HISS run on substitutional fluorine impurity (F_O) in amorphous In-Ga-Zn-O of composition In:Ga:Zn = 1:4:1, per-site values, averaged (remark: a learned potential made the glass; not checked against measurements; some of the neutral vacancies are shallow in r2SCAN, and may ionise in a larger cell) finished: Fermi level, counted upwards from the conduction band minimum, at which the ion takes two electrons and parts into a neutral O vacancy and a distant ion (charge +1) = -0.02 eV
r2SCAN+rVV10 run on hydroxylated α-Al2O3(0001), with 15.3 bridging OH per nm², band of the O-H stretch of hydrogen-bonded OH bonded to two Al (2 modes per cell) at the reacting site before the step O-H* + RuCp2 → O-Ru(C5H5)* + CpH, 1.4 nm² cell (remark: such values missed their lab check in r2SCAN+rVV10) finished: harmonic band position averaged over modes with intensities as weights = 3583 cm^-1, harmonic wavenumber ν̃ of the deuterated analogue (D instead of H) = 2608 cm^-1
r2SCAN+rVV10 run on polar orthorhombic Hf0.5Zr0.5O2(001) thin film (space group Pca2_1) with silicon-terminated CoSi2(001) top and bottom electrodes shorted together, 8 cation planes thick, ordered alloy, fluorite-type CoSi2 strained to fit the film, abrupt single-domain model, polarization counted from cubic fluorite, with 1 O added for each outermost cation at its top interface, polarized toward the top interface, at the interface that the polarization points away from (remark: not checked against measurements; the electrode is strained by up to 5.1%; an electrode reconstructed) finished: out-of-plane separation Δz between the film's outermost cations and the electrode's terminating plane = 2.84 angstrom, buckling of the first electrode layer = 0.09 angstrom, σ_Bader (electrode half next to the interface) = 4.25 e/nm², average net Bader charge of the outermost O in the film = -1.50 e, maximum height of the film's O atoms above its outermost cation plane = 1.21 angstrom
rev-vdW-DF2 run on Rh(acac) adsorbed on Rh(100), acac: acetylacetonate finished: shortest bond from adsorbate Rh to surface Rh = 2.50 angstrom, nearest-neighbour C_ads–Rh_surf distance = 2.21 angstrom, nearest-neighbour O_ads–Rh_surf distance = 2.02 angstrom, longest C–C bond in the adsorbed species = 1.51 angstrom, largest C-O bond length inside the adsorbate = 1.35 angstrom, d(Rh–O) in the adsorbate = 1.95 angstrom
HSE06 on r2SCAN+rVV10 geometries run on freestanding (100)-oriented ZrO2 thin film 6 cation layers thick, cut from the ferroelectric orthorhombic Pca2_1 phase, bulk P along [001], NH3 surface density of 2 per 26 Å² on each of the two faces (remark: not checked against measurements; the bare film is only metastable; sensitive to the arrangement of H) finished: IP − IP_bare (each from the bulk valence band edge and averaged over both faces) = -3.55 eV
LC-ωPBE run on near-interface Ga dangling bond backed by three N, SiO2 on GaN(1-100), 0.7 Å into the GaN from interface 2, total charge 0, reaction: Ga• + HF → Ga-F + H (remark: one path at one site in one model; an end point may not be fully relaxed; more than one step, with one saddle converged; not checked against measurements) finished: ETS relative to neutral DB + HF(g) = 1.86 eV
r2SCAN+rVV10 run on glassy La2Si2O7, one Kr atom, static geometry at the minimum-energy site of one simulation cell, centre 2.49 Å from the closest atom of the guest-free glass, closest contact Kr···O = 2.70 Å (remark: a learned potential made the glass) finished: net Bader charge of the krypton atom = 0.02 e, maximum atomic displacement of the glass = 0.33 angstrom, glass deformation energy E_def = 0.43 eV
optB86b-vdW run on AcBbA BcCaB-stacked bilayer In2S3 (α-In2Se3 structure) with the tetrahedral sides facing each other, with +4% biaxial strain applied, stacking notation starts at the bottom, capitals mark anions (remark: not checked against measurements) finished: VBM relative to the vacuum level above = -7.143 eV, vacuum-aligned CBM (top-side vacuum reference) = -6.456 eV
r2SCAN with a full core hole run on amorphous InGaZnO4 of low density (4.75 g/cm³), O atom (neighbours Ga at 1.87 Å (which has 4 O), In at 2.07 Å (5 O), In at 2.24 Å (6 O); 1.81 Å from the defect) at an O vacancy (charge +2; the missing O was bonded to 2 In and 1 Ga; nearest metals Ga at 2.1 Å, In at 2.3 Å, In at 3.2 Å, In at 3.2 Å and Zn at 4.0 Å), 1 eV broadening, energy scale calibrated to ZnO's measured peak (remark: such values missed their lab check; a learned potential made the glass; includes a lasting rearrangement of the glass) finished: oxygen K-edge XAS onset (0.25 Mb cross-section threshold) = 531.53 eV, spectral centroid Ec of the oxygen K-edge absorption in the range 528 to 548 eV = 538.47 eV, X-ray absorption peak energy Ep (O K edge, 1st of 4 peaks) = 533.0 eV, absorption peak position E_peak at the O K edge (peak 2 of 4) = 535.3 eV, O K-edge XAS peak energy E_peak (3rd of 4) = 538.2 eV, photon energy of the 4th of 4 absorption maxima at the oxygen K edge = 546.6 eV
r²SCAN run on Al3Hf (I4/mmm), free-standing 3.05 nm thick (112) film, D022 structure, 13 atomic layers (remark: this method missed its lab check on elements' work functions) finished: electron work function = 4.04 eV
rev-vdW-DF2 on r2SCAN+rVV10 geometries run on amorphous Na2Si2O5, reaction Na-O + NH3 → Na-NH2 + H-O of one molecule with one Na-O bond, at one 2.2 Å bond picked for a low transition state and for a low product, with the attacked Na bonded to 3 O, and the leaving O to 1 Si and 2 Na at angles of 87° and 145° to the bond (remark: not checked against measurements; a learned potential made the glass; other bonds change too; the search is unsure in glasses with a metal; includes a lasting rearrangement of the glass) finished: energy of the pre-reaction complex relative to the gas-phase molecule and the bare glass = -0.50 eV
r²SCAN run on one H atom captured in an O vacancy in a-GaSnZnO_x (Ga:Sn:Zn = 1:2:4), +1 charge state, H–Sn and H–Zn bond lengths 1.83 and 1.92 Å, shortest H···O distance 2.38 Å (remark: a learned potential made the glass; this method's wavenumbers just missed their lab check) finished: highest harmonic vibrational frequency of H = 1476 cm^-1, H Bader charge = -0.42 e
PBEsol at r2SCAN's lattice run on zinc-blende ZnTe, H-vacancy pair (H(i)–V(Te)), charge +1, C2v symmetry, local vibrational mode: the 2nd highest of 4 found about its light atoms, a bend or wag of H across its bonds to Zn and Zn finished: harmonic mode frequency ω (64-site supercell, Brillouin zone sampled at one point) = 704 cm^-1
PBEsol on HSE06 geometries run on wurtzite aluminum nitride (No. 186), Si-O pair (Si(Al)–O(N)), charge -1, spin 1/2, about Cs symmetry, nucleus: Si with 3 N at 1.83 to 1.96 Å, part of the defect and with the most spin (remark: the isotropic part lacks core polarization) finished: ²⁹Si isotropic hyperfine coupling constant = 66.3 MHz, anisotropic ²⁹Si hyperfine constant b (A∥ = a + 2b) = -23.0 MHz
CCSD(T)//ωB97X-D3(BJ) run on gas-phase ion-pair formation e⁻ + AsCl2(NEt2) → AsCl(NEt2)⁺ + Cl⁻ + e⁻ (remark: not checked against measurements) finished: thermodynamic threshold energy at 0 K = 6.34 eV
HSE run on Co_Mo+V_Te defect complex in free-standing 2H-MoTe2 single layer (remark: may be a broken-symmetry spin state; such sites, shapes and spins missed their lab check) finished: net spin polarization N_↑ − N_↓ in the +2 charge state = 1 μ_B, net spin polarization N_↑ − N_↓ in the 0 charge state = 3 μ_B, net spin polarization N_↑ − N_↓ in the -1 charge state = 2 μ_B, net spin polarization N_↑ − N_↓ in the -2 charge state = 1 μ_B